Computed values

When the aqueous cleavage of the Ge-Ge bond of Ge(OH)F2-GeH3 (a cluster model of germanium) by HF2⁻ (3 further explicit waters, etchant at 1 mol/L, associative path) is calculated with ωB97M-V/SMD//B3LYP-D4 (remark: this method missed its lab check; B3LYP-D4 and ωB97M-V disagree, so the saddle may be misplaced; ωB97M-V's barriers for Ge and SiGe are far above those from measured etch rates), the Gibbs free energy barrier at 25 °C (largest rise from the reactants or any preceding minimum) is 134.3 kJ/mol, the log₁₀(k_TST/s⁻¹) per bond (25 °C, [etchant] = 1 M) is -10.7 and the common logarithm of the per-bond second-order rate constant k_2 in L mol⁻¹ s⁻¹ (Eyring theory, 25 °C, infinite dilution) is -10.7. We ran r2SCAN molecular dynamics on the recoil ejection of H from the surface of clean Mo(110) surface after addition of 10.7 H/nm² (kick along the outward normal to the H atom, which has 3 H-Mo bonds to the surface and is outermost, 0.84 nm² cell at 0 K, one trajectory after a recoil of 3.305 eV) and found that its kinetic energy of the hydrogen atom's motion normal to the surface at 2.2 fs into the trajectory is 2.78 eV, its kinetic energy of the hydrogen atom's motion normal to the surface at 4.75 fs into the trajectory is 1.74 eV, its kinetic energy of the hydrogen atom's motion normal to the surface at 7.53 fs into the trajectory is 0.91 eV, its kinetic energy of the hydrogen atom's motion normal to the surface at 12.43 fs into the trajectory is 0.38 eV and its kinetic energy of the hydrogen atom's motion normal to the surface at 19.59 fs into the trajectory is 0.18 eV. When a single W adatom on a pseudomorphic W bilayer on the Ta(110) surface is calculated with PBEsol (remark: not checked against measurements; the added element's arrangement is assumed), the E_d (hopping, easiest direction) is 1.023 eV. When Sc(Me-amd)Cp2 adsorbed on Al/Sc-terminated Al3Sc(111) precovered with 2.0 Me-amd per nm² (2.03 nm² cell, Me-amd: N,N'-dimethylacetamidinate) is calculated with optB88-vdW//rev-vdW-DF2 (remark: the same calculation in rev-vdW-DF2 missed its lab check on clean surfaces), the binding energy to the surface (negative if bound) is -1.10 eV. When a Zn atom (bonded to 4 O; 2.53 Å from the defect) at an O vacancy (charge +2; the missing O was bonded to 1 In and 3 Zn; nearest metals Zn at 1.7 Å, Zn at 1.9 Å, Zn at 2.5 Å, In at 2.7 Å and Zn at 3.3 Å) in amorphous oxide of In and Zn in the atomic ratio 1:5 is calculated with HSE06 on r2SCAN geometries (remark: such values missed their lab check; a learned potential made the glass; includes a lasting rearrangement of the glass), the ⁶⁷Zn quadrupolar coupling constant C_Q is 14.0 MHz. We ran r2SCAN+rVV10//rev-vdW-DF2 on AlI2 on Al/Co-terminated CoAl(110) with 6.6 preadsorbed Cl atoms/nm² (0.91 nm² cell) (remark: the same calculation in rev-vdW-DF2 missed its lab check on clean surfaces; an adsorbed state may be short-lived; a bond is so stretched that an adsorbate may be little more than its pieces; the slab's lower magnetic state isn't used) and found that its change in E_ads with respect to the pristine surface (positive = less strongly bound) is 1.43 eV. When the gas-phase oxidative addition Rh(CH2CHCH2)(CO) + HF → RhH(CH2CHCH2)F(CO) is calculated with ωB97X-D3(BJ), the r(F···H) in the product (cleaved bond) is 2.70 angstrom, the MBO of the broken F–H bond in the product is 0.00, the distance between the newly bonded Rh and F atoms in the product is 1.98 angstrom, the Mayer bond index for the Rh-F bond formed in the product is 0.62, the distance between the newly bonded Rh and H atoms in the product is 1.49 angstrom and the Mayer bond index for the Rh-H bond formed in the product is 0.95. We ran harmonic transition-state theory on RPBE//rev-vdW-DF2 on the elementary step CH3CC* + * → CH2CC* + H* on NiAl(100) with Al termination and found that its 200 °C forward rate constant, log10(k/s⁻¹) is -0.2, its 300 °C forward rate constant, log10(k/s⁻¹) is 2.0, its 400 °C forward rate constant, log10(k/s⁻¹) is 3.6 and its log10 of the reverse reaction rate per site in s⁻¹ at unit coverages and 300 °C is 0.5. When SiHCl3* → SiHCl2* + Cl* on the Si-terminated tetragonal MoSi2(112) surface with 1.8 C6H6/nm² preadsorbed (1.65 nm² cell) is calculated with r2SCAN+rVV10//rev-vdW-DF2 (remark: the same calculation in rev-vdW-DF2 missed its lab check on clean surfaces' barriers; an adsorbed state may be short-lived; a lower path may have been missed; the saddle is mainly another motion than the bond's breaking), the activation energy of the reverse reaction from the separately adsorbed products is 1.59 eV. We ran PBEsol on r2SCAN geometries on vacancy-mediated K diffusion in Nb4N3 (space group I4/mmm, #139) (on Nb's site, paired with a vacancy of Nb) (remark: the same calculation in r2SCAN missed its lab check) and found that its activation energy for diffusion with a frozen-in vacancy concentration is 3.46 eV. When a Zn atom (bonded to 3 O; to 4 O without the defect; 2.28 Å from the defect) at an O vacancy with one H 2.8 Å away (charge -1; as H on metal; the missing O was bonded to 1 Ga and 2 Zn; the metals nearest to the vacant site are Zn at 1.5 Å, Ga at 1.6 Å, Zn at 1.9 Å, Zn at 3.2 Å and Zn at 3.5 Å) in amorphous Ga-Zn oxide (Ga:Zn = 1:5) is calculated with r2SCAN (remark: such values missed their lab check; a learned potential made the glass; metals trap two of the electrons, and in HSE06 such forms are almost never as stable as charge +1), the ⁶⁷Zn quadrupolar coupling constant C_Q is 45.8 MHz and the EFG asymmetry parameter η is 0.48. When the Nb(Zr)–Hf(Zr) pair in monoclinic zirconium dioxide (charge -1, spin 1, about C1 symmetry, nucleus: Hf with 7 O at 2.06 to 2.25 Å, part of the defect, 4.06 Å from the atom with the most spin) is calculated with PBEsol on HSE06 geometries, the Voronoi spin population of the atom is 0.007 electrons. When an In atom (neighbours O at 2.07, 2.12, 2.15 and 2.23 Å; nearest metal Ga at 2.98 Å; 2.04 Å from the defect) with the most spin in its sphere at an O vacancy with one H 2.3 Å away (charge 0; as H on metal; the missing O was bonded to 3 In and 1 Zn; the metals nearest to the vacant site are In at 1.9 Å, In at 2.0 Å, In at 2.7 Å, Zn at 2.7 Å and In at 3.4 Å) in amorphous In-Ga-Zn-O (In:Ga:Zn = 5:1:3) is calculated with LAK on r2SCAN geometries (remark: not checked against measurements; a learned potential made the glass; the structure isn't a minimum in HSE06; the isotropic part lacks core polarization; this form is never the stable one in HSE06), the Fermi contact term for ¹¹⁵In is 1508 MHz, the ¹¹⁵In HFCC (smallest-magnitude principal component) is 1437 MHz, the second-strongest principal hyperfine coupling to the indium-115 nucleus is 1439 MHz and the A_max(¹¹⁵In) (hyperfine principal value of largest magnitude) is 1647 MHz. When a surface Hf atom (bonded to 5 O, and to S of the adsorbate; 1.7 Å below the adsorbate-free surface's top heavy atom) beside reacted EtSH (split into C2H5S (on Hf) and H (on O)) on clean surface of HfO2 in the amorphous phase (coverage 0.84 per nm²) is calculated with r2SCAN on r2SCAN+rVV10 geometries (remark: one small patch, and a learned potential made the glass; other products may be lower), the Bader atomic charge q(Hf) in the electronic ground state is 2.53 e and the QTAIM charge of Hf in the presence of the core hole, including the hole's charge is 2.58 e. We ran r2SCAN+rVV10//rev-vdW-DF2 on Ta(CH3)3Cl2 on Al-terminated Al3Ta(110) with 17.2 preadsorbed Al atoms per nm² (1.4 nm² cell) (remark: the same calculation in rev-vdW-DF2 missed its lab check on clean surfaces) and found that its binding energy to the surface (negative if bound) is -0.48 eV. We ran r2SCAN+rVV10 on charge-compensated Y-doped tetragonal Hf0.75Zr0.25O2 (P42/nmc) with Y on 12.5% of cation sites and vacancies on 3.12% of O sites (stress-free, one quasi-random Hf21Zr7Y4O62 cell) (remark: not checked against measurements) and found that its polycrystalline bulk modulus in the Hill approximation is 205 GPa and its arithmetic mean of the Voigt and Reuss shear moduli is 70 GPa. We ran r2SCAN+rVV10 on Pca2_1 Hf0.5Zr0.5O2:La with 6.25% La on the cation sublattice and 1.56% compensating plus 3.12% uncompensated V_O on the O sublattice (stress-free, one quasi-random Hf15Zr15La2O61 cell, uniform polarization reversal through the tetragonal structure) (remark: the tetragonal structure is distorted) and found that its volume per cation site (TS) is 34.17 Å3 and its calculated bandgap (at the transition state) is 1.01 eV. We ran transition-state theory on rev-vdW-DF2//r2SCAN+rVV10 on the etch step COF2(g) → COF (on 1 O) + F (on 1 W) (COF2 breaking its C-F bond) on clean (001)-oriented slab of monoclinic WO3 (1.08 nm² cell) (remark: not checked against measurements) and found that its log10 of the rate in s⁻¹ at which a free site reacts over the barrier with the gas at 1 Torr, 25 °C is -6.9, its log10 of the rate in s⁻¹ at which a free site reacts over the barrier with the gas at 1 Torr, 250 °C is -3.8, its log10 of the rate in s⁻¹ at which a free site reacts over the barrier with the gas at 1 Torr, 600 °C is -2.0, its log10 of the unimolecular rate constant in s⁻¹ at 25 °C, adsorbed state to transition state is -3.9, its log10 of the unimolecular rate constant in s⁻¹ at 250 °C, adsorbed state to transition state is 2.8 and its log10 of the unimolecular rate constant in s⁻¹ at 600 °C, adsorbed state to transition state is 6.4. We ran r2SCAN+rVV10 on the reaction Si-O + CH3OH → Si-OCH3 + H-O of one molecule with one Si-O bond in organosilicate glass (SiCOH) with CH2 as a quarter of its bridges (modelled as Si32C16O48H32) (at one 1.63 Å bond picked for a low transition state, with the attacked Si bonded to 4 O, and the leaving O to 2 Si at an angle of 134° to the bond) (remark: barely checked against measurements; the glass is a bond-switching model; probably about 0.2 eV too low, to judge by coupled cluster on molecules) and found that its E(TS) − E(free molecule) − E(empty glass) is 0.78 eV and its ΔE‡ relative to the molecule's lowest minimum beside the bond is 1.37 eV. When Sc(N(CH3)2) adsorbed on Sc/Si-terminated ScSi(010) (axes c < a < b) is calculated with rev-vdW-DF2 (remark: this method missed its lab check), the formation energy (reference phases: Sc(s), CH4(g), NH3(g), H2(g)) is 1.25 eV. We ran HSE06 on r2SCAN geometries on a single Ni impurity in hydrogenated a-SiC with 42% H (charge 0, mean over cells' lowest sites) (remark: not checked against measurements; the glass is a bond-switching model) and found that its E_sol (ref. free Ni atom) is -2.57 eV. When a Zn atom (bonded to 5 O; to 6 O without the defect; 2.36 Å from the defect) at an O vacancy holding one H (charge +1; as H on metal; the missing O was bonded to 4 Zn; nearest metals Zn at 1.8 Å, Zn at 1.8 Å, Zn at 2.0 Å, Zn at 2.4 Å and Zn at 3.1 Å) in amorphous oxide of In and Zn in the atomic ratio 1:2 is calculated with LAK on r2SCAN geometries (remark: such values missed their lab check; a learned potential made the glass), the ⁶⁷Zn quadrupolar coupling constant C_Q is -24.2 MHz. When AlCl3 adsorbed on Al-terminated θ-CuAl2(001) precovered with 2.2 Me-amd per nm² (1.83 nm² cell, Me-amd: N,N'-dimethylacetamidinate) is calculated with optB88-vdW//rev-vdW-DF2 (remark: the same calculation in rev-vdW-DF2 missed its lab check on clean surfaces; the layer has a lower arrangement that the search missed; the clean surface's cell may differ in width), the change in E_ads with respect to the pristine surface (positive = less strongly bound) is -0.54 eV. When a vacancy of Be next to a vacancy of Be in wurtzite BeO (space group P63mc) (in its lowest form at each charge) is calculated with HSEsol (remark: the spin is unsure; not checked against measurements), the (1−/0) level relative to the valence band maximum is 1.96 eV, the rate of change with pressure of E_T − E_V for the (0/-1) level is 2 meV/GPa and the ∂(E_CBM − ε(0/-1))/∂P is 47 meV/GPa.